Calculations on the transition state of the gas-phase oxygen transfer Rh(acac) + N2O → RhO(acac) + N2 (triplet path; acac: acetylacetonate) with ωB97X-D3(BJ) yield a total spin population on the atoms of the first reactant of 1.66.
With ωB97X-D3(BJ), we obtain for the association complex formed by NiHCl and AlH3 in the gas phase before they exchange ligands to yield NiH2 and AlH2Cl (on the triplet surface) a total spin population on the atoms of the first reactant of 1.85.